| formula | theory | remark | ΔE$_{seg}$ (reference: most stable solute site in bulk Mo, negative = segregation favored) [eV] |
|---|---|---|---|
| Mg diffusion along the Σ5 (210)[001] symmetric tilt grain boundary in bcc Mo | RPBE | the same calculation in r2SCAN missed its lab check | -0.59 |